DFT results

reaction [Ba(H₂O)₉]²⁺ + NO₃⁻ ⇌ [Ba(NO₃)(H₂O)₈]⁺ + H₂O in aqueous solution, ligand, in any protonation state: nitrate; r2SCAN-D4/SMD//B3LYP-D4 with 12 explicit outer waters (remark: the same calculation in ωB97M-V/SMD missed its lab check; the method's mean absolute error on like measurements is 2.9 log units); log10 of the binding constant at 25 °C: 3.9
outward diffusion of P at the Si-terminated TaSi2(10-12) surface, 1.0 P atoms/nm², from its most stable site up to 2.15 Å deep to that on the surface; RPBE + harmonic transition-state theory on rescaled rev-vdW-DF2 geometries and vibrations (remark: not checked against measurements; a host atom moved far off its site; metastable, as a structure with a displaced host atom lies over 1 eV lower; rough, as the saddle is mainly a motion of other atoms); log10 of the rate constant in s⁻¹ (200 °C): 9.3; log10 of the rate constant in s⁻¹ (300 °C): 9.9; log10 of the rate constant in s⁻¹ (400 °C): 10.4
amorphous HfO₂ with 6.7 OH groups/nm², C atom (in C6H18N3Zr; bonded to 3 H and N; one of 6 alike) of the adsorbed product of the step O-H* + Zr(NMe2)4 → O-Zr(NMe2)3* + HNMe2, areal coverage of 0.84 per square nanometer; r2SCAN ΔSCF on r2SCAN+rVV10 geometries (remark: its lab check passed, but had no case like this; one small patch, and a learned potential made the glass; the product may have lower forms); core-level C 1s binding energy (from the vacuum level of the adsorbate-free surface, calibrated to one measured line): 289.64 eV
amorphous Ga-Zn-O with Ga:Zn = 2:1, O atom (of those within 4 Å) whose 1s level changes most at an O vacancy holding one H (charge +1); HSE06 ΔSCF on r2SCAN geometries (remark: not checked against measurements; a learned potential made the glass; without the cell's charged background, about 0.2 eV higher per unit of positive charge; some sites include a lasting rearrangement of the glass); core-level O 1s binding-energy shift (relative to its element's mean in the defect-free film, mean over the 4 sites where it's bonded to 1 Ga and 2 Zn): -0.23 eV
corner-site SiH-Si bond of a Si10 cluster model of H-terminated Si(111), oxidized in water by ClO⁻, extra explicit H2O: 3, etchant: 1 mol/L, reaction type: multistep oxidation; ωB97M-V/SMD//B3LYP-D4 (remark: this method missed its lab check); Gibbs energy of the reactant complex relative to the separated reactants (25 °C): 28.4 kJ/mol; Gibbs energy of the first transition state relative to the separated reactants (Si-O forms, 25 °C): 45.0 kJ/mol; Gibbs energy of the intermediate relative to the separated reactants (with the bond whole, 25 °C): 39.1 kJ/mol; Gibbs energy of the second transition state relative to the separated reactants (Si-O forms, Si-Si breaks and O-Cl breaks, 25 °C): 61.1 kJ/mol; Gibbs energy of the product complex relative to the separated reactants (25 °C): -412.3 kJ/mol
Mo₂C (No. 60), Snᵢ; optB86b-vdW on r2SCAN geometries (remark: not checked against measurements); solution energy (against bulk Sn): 7.36 eV
diamond-cubic Ge (No. 227), (In_Ge + V_Ge) complex, expt. lattice, Q = -1; DFT (r2SCAN) (remark: such values missed their lab check; the ground state's spin is unsure; one k-point can split like atoms by about 0.3 eV); initial-state Ge 2p binding-energy shift from the perfect crystal (mean over 4 atoms 4.9 Å from the defect's centre, the higher in value of 2 sorts there): -0.09 eV
amorphous oxide with a metal composition of In:Ga:Zn = 2:1:3, Ga atom (neighbours O at 1.82, 1.85, 1.85 and 1.90 Å; nearest metal Zn at 2.89 Å; 4.85 Å from the defect) at an O vacancy with one H 3.0 Å away (charge 0; as H on metal; the missing O was bonded to 2 In and 2 Zn; the metals nearest to the vacant site are In at 1.8 Å, Zn at 2.1 Å, Zn at 2.1 Å, Zn at 2.5 Å and Zn at 3.4 Å); HSE06 on r2SCAN geometries (remark: not checked against measurements; a learned potential made the glass; the structure isn't a minimum in HSE06; this method's Ga and In couplings were 30 to 70% too small in two measured radicals; the isotropic part lacks core polarization; this form is never the stable one in HSE06); isotropic ⁶⁹Ga hyperfine coupling: 45.2 MHz; principal ⁶⁹Ga hyperfine value (smallest in size): 43.0 MHz; principal ⁶⁹Ga hyperfine value (middle in size): 43.4 MHz; principal ⁶⁹Ga hyperfine value (largest in size): 49.1 MHz
Nb₄N₃ (No. 139), gold diffusing by the vacancy mechanism, substitutional on the Nb site, paired with V_Nb; DFT (r2SCAN) (remark: not checked against measurements; activation energies built on it missed their lab check); migration barrier (within the (001) plane): 4.17 eV; upper bound on the migration barrier (in all three dimensions): 4.80 eV; top of the highest hop in which the guest moves (above the lowest guest-vacancy pair): 2.25 eV
diamond cubic Si (No. 227), (Au_Si + S_Si) complex, charge state 0, total spin 1/2, point group approx. Cs; r2SCAN on HSE06 geometries; net spin on all the Au atoms: 0.19 electrons; net spin on all the S atoms: 0.01 electrons; net spin on all the Si atoms: 0.79 electrons
gas-phase formation of SiF₃I and SiH₂FI from SiF₄ and SiH₂I₂ via ligand exchange; ωB97M-V//ωB97X-D3(BJ) (remark: not checked against measurements); reaction enthalpy at 298 K: 23.4 kJ/mol; Gibbs energy of reaction at 100 °C and 1 bar: 15.7 kJ/mol; Gibbs energy of reaction at 200 °C and 1 bar: 13.4 kJ/mol; Gibbs energy of reaction at 300 °C and 1 bar: 11.0 kJ/mol; Gibbs energy of reaction at 400 °C and 1 bar: 8.7 kJ/mol
ordered Hf₀.₅Zr₀.₅O₂ (No. 7), (C_O + Y_Hf) complex, polar orthorhombic phase, Hf and Zr in alternate (001) planes, charge 0, spin 1/2, on the O site with 2 Hf and 2 Zr at a mean 2.19 Å, about C1 symmetry, nucleus: Hf with 6 O at 2.07 to 2.24 Å and 1 C at 2.41 Å, 2.41 Å from the atom with the most spin; hybrid DFT (HSE06) (remark: this charge is never the stable one); net spin on the atom (in its Voronoi cell): 0.050 electrons; net s spin on the atom (in its PAW sphere): 0.002 electrons; net p spin on the atom (in its PAW sphere): 0.004 electrons; net d spin on the atom (in its PAW sphere): 0.036 electrons
GeO₂/Ge(110), O atom (bonded to 2 Ge at 1.74 to 1.77 Å with an angle of 132°; 3.3 Å from the defect's centre; 0.6 Å into the amorphous GeO2 from the interface) at a Ge dangling bond (backed by three Ge) (charge 0; spin moment 1 μB; 0.9 Å into the Ge from the interface) in a stack; hybrid DFT (HSE06) (remark: one small model of the interface); intrinsic-atomic-orbital (IAO) charge of O (ground state): -0.81 e
bare (111)-oriented platinum surface, surface Pt atom (bonded to H and 9 Pt; level with the adsorbate-free surface's top heavy atom; one of 3 alike) beside adsorbed atomic H, areal coverage of 0.94 per square nanometer; RPBE ΔSCF on r2SCAN+rVV10 geometries; core-level Pt 4f7/2 binding energy (from the Fermi level, calibrated to one measured line): 70.83 eV; core-level Pt 4f7/2 binding-energy shift (relative to the substrate's own line): -0.24 eV
Ru(Me-amd)2(CO)2 adsorbed on Ru(10-15) precovered with 5.9 O per nm², 1.69 nm² cell, Me-amd: N,N'-dimethylacetamidinate; rev-vdW-DF2 (remark: the layer rearranges into a higher form than its reference, and a lower one may exist; the search may have missed a lower arrangement of the layer); longest Ru-C bond length within the adsorbate: 1.99 Å; longest C-O bond length within the adsorbate: 1.21 Å
alpha-Al₂O₃ (No. 167), Ptᵢ, charge +4, atom: Al with 6 O at 1.77 to 2.07 Å, 2.4 Å from the defect; r2SCAN ΔSCF (remark: such values missed their lab check, which had only other elements; metastable, as the same atoms form a lower defect); core-level Al 2p binding-energy shift (relative to the perfect crystal): 2.00 eV; initial-state part of the Al 2p shift (relative to the perfect crystal): 2.16 eV; final-state (screening) part of the Al 2p shift (relative to the perfect crystal): -0.16 eV
hydroxylated monoclinic ZrO2(001), with 7.5 bridging OH per nm², reaction O-H* + O-Ta(NMe2)4* → (O)2Ta(NMe2)3* + HNMe2 (later ligand exchange; following O-H* + Ta(NMe2)5 → O-Ta(NMe2)4* + HNMe2; the grafted Ta is bonded to two O of the surface), 1.07 nm² cell; r2SCAN+rVV10; zero-point correction to the activation barrier: -0.08 eV
the reaction Al(CH3)2Cl* → Al(CH3)Cl* + CH3* on Al-terminated θ-CuAl2(001) precovered with 2.2 hfac per nm², 1.83 nm² cell, hfac: hexafluoroacetylacetonate; rev-vdW-DF2 (remark: the layer has a lower arrangement that the search missed; counts from the reactant's rearranged layer; the top may be too high, as its layer is in a higher form than the reactant's; the search may have missed a lower arrangement of the layer); Al-C distance in the transition state (breaking bond): 3.15 Å; magnitude of the transition state's imaginary frequency (rigid slab): 53 cm-1; net Bader charge on the adsorbate in the transition state: -0.92 e; zero-point correction to the forward barrier: -0.02 eV
amorphous In2O3, In atom (bonded to 5 O at 2.09 to 2.21 Å), defect-free, quenched sample 6; r2SCAN with semicore states (remark: such values missed their lab check, which had only other elements; a learned potential made the glass); quadrupole coupling C_Q of ¹¹⁵In: 358 MHz
pre-reactive complex for gas-phase ligand exchange between SiH₂ClCH₃ and BH₃ to form SiH₃Cl and BH₂CH₃, multiplicity = 1; PW6B95-D3(BJ)//ωB97X-D3(BJ) (remark: not checked against measurements); enthalpy at 298 K relative to the separated reactants: -67.7 kJ/mol
wurtzite AlN (P63mc), Hf on Al's site next to a vacancy of N, charge -1, spin 1/2, about C1 symmetry, nucleus: Al with 4 N at 1.87 to 1.90 Å, 5.28 Å from the atom with the most spin; DD-PBE0 on HSE06 geometries (remark: the isotropic part lacks core polarization); isotropic ²⁷Al hyperfine coupling a: 27.2 MHz; axial ²⁷Al hyperfine coupling b (A∥ = a + 2b): 1.94 MHz
InGaZnO₄, primary O recoil, layered, Ga/Zn-ordered structure, axes b < a < c, bonded to 3 In and 1 Zn, 182-atom cell at 0 K, kicked along [-0.12 -1 0.98], 48° from pointing at a bonded neighbour, on a line that passes 0.6 Å from the Ga atom 4.5 Å ahead, one trajectory after a recoil of 15.7 eV; RPBE on r2SCAN geometries (remark: not checked against measurements); energy stored in the relaxed damage: 6.02 eV
reaction HfCp(NH)Cl2* → HfCpNCl2* + H* on Hf/N-terminated HfN(100); harmonic transition-state theory on optB88-vdW//rev-vdW-DF2 (remark: the same calculation in rev-vdW-DF2 missed its lab check on barriers; the barrier may be too low, as DFT didn't follow the whole path); log10 of the forward rate constant in s⁻¹ (200 °C): -1.0; log10 of the forward rate constant in s⁻¹ (300 °C): 1.5; log10 of the forward rate constant in s⁻¹ (400 °C): 3.3; log10 of the backward rate constant in s⁻¹ (300 °C, per site at unit coverages): 3.4
NiF₂ (bulk) (P42/mnm), etch reaction NiF2(s) + 2 CH3OH(g) → Ni(OCH3)2(g) + 2 HF(g); r2SCAN+rVV10; overall reaction energy per atom removed: 3.80 eV